Cu2S [#96], p-type transport by r2SCAN + spin-orbit coupling (remark: The undoped crystal's own electrons and holes change the coefficient by 10 μV/K or more up to 10¹⁹ per cm³ at 900 K, and the second set's often at heavier doping and lower temperature too. Those values, of which some even have their sign reversed, hang on the gap, and on giving electrons and holes the same relaxation time. r2SCAN usually makes a gap too narrow. HSE06 gives these bands a gap of 1.73 eV) -> S (600 K, doping 1e+18 cm⁻³) 782 μV K⁻¹, S (600 K, doping 1e+19 cm⁻³) 589 μV K⁻¹, S (600 K, doping 1e+20 cm⁻³) 392 μV K⁻¹, S (600 K, doping 1e+21 cm⁻³) 202 μV K⁻¹
ScAlF6 [#225], negative charge carriers (e⁻) by HSE06 + spin-orbit coupling (remark: The electrons are so heavy that they may hop rather than move in bands, which the calculation assumes) -> S (600 K, doping 1e+18 cm⁻³) -909 μV K⁻¹, S (600 K, doping 1e+19 cm⁻³) -710 μV K⁻¹, S (600 K, doping 1e+20 cm⁻³) -512 μV K⁻¹, S (600 K, doping 1e+21 cm⁻³) -313 μV K⁻¹